First-principles data

Within DFT-PBEsol, In3GaP3As (space group Pmm2) is found to have a V/N of 24.6 Å^3/atom. 15R-SiC (space group R3m, #160) ((0001) in-plane biaxial strain of +0.75%) was studied in BLYP, where its average electron effective mass equals 0.37 m0. Experimentally, unstrained SiC (15R, R3m) has an electron mass of 1 m_e. Sc$_{2}$GaN$_{3}$ (space group P-3m1, #164) ((0001) in-plane biaxial strain of -1.5%) was studied in DFT-PBE, where its a equals 3.113 Å, its unit-cell edge length c equals 7.638 Å, its theoretical density equals 5.222 g/cm^3, its nearest-neighbor distance averaged over all atoms equals 2.192 Å, its min. Sc–1NN distance equals 2.214 Å and its d$_{max}$ from Sc to its first coordination shell equals 2.232 Å. Within DFT-PBE, Mo4Te3S5 (space group Cm) (-1.5% biaxial strain in the (100) plane) is found to have a theoretical smallest valence-to-conduction band gap at the same k-point of 0.866 eV. Ca2Fe7P4 (space group Pmn21) was studied in DFT-PBE, where its maximum local spin moment equals 2.220 μ_B. Ga5SbSe4Te5 (space group Cm) was studied in DFT (LDA), where its Ga-site bond length averaged over the 6 nearest neighbours equals 2.791 Å. brookite TiO2 (space group Pbca) (-0.8% biaxial strain in the (010) plane) was studied in GFN1-xTB (tight binding) (remark: doubtful), where its average electron effective mass equals 2.76 m0. Experiment gives unstrained TiO2 (anatase, I41/amd) an electron mass of 1 m_e (approximate). half-Heusler HfNiSn (space group F-43m, #216) was studied in PET-OMat-S (machine-learned potential), where its polycrystalline P-wave velocity equals 4.767 km s⁻¹, its isotropic aggregate V$_{S}$ equals 2.739 km s⁻¹ and its Θ$_{D}$ (elastic) equals 339.7 K.